Computed values

α-AlF3(01-12) with one added AlF3 unit, reaction Al(Me2amd)* + 2 F* → AlF2(Me2amd)(g) (Me2amd = N,N'-dimethylacetamidinate) at the added Al atom (originally bonded to 5 F), 1.92 nm² cell; ωB97M-V//r2SCAN+rVV10 (remark: not checked against measurements; a state may be metastable); E_des(etch product) 2.99 eV
Cl-terminated (-111) surface of monoclinic HfO2 with 9.2 Cl atoms per nm², reaction Hf(CH3)4* → Hf vacancy + Hf(CH3)4(g) at a top Hf atom (originally bonded to 4 O and 3 Cl), 1.31 nm² surface cell; r2SCAN+rVV10 (remark: not checked against measurements; includes the strain of a crowded layer; may include a rearrangement of the surface); E_des(etch product) 1.52 eV
fluorinated α-phase Al2O3(0001) with 10.2 F per square nanometre, reaction Al(Me2amd)2* + F* → Al vacancy + AlF(Me2amd)2(g) (Me2amd = N,N'-dimethylacetamidinate) at a top Al atom (originally bonded to 3 F and 3 O), surface: rebuilt, cell area: 1.37 nm²; r2SCAN+rVV10 (remark: not checked against measurements; the starting site has a lower form; the surface has many rebuilt forms, and lower ones may exist); E_des(etch product) 6.37 eV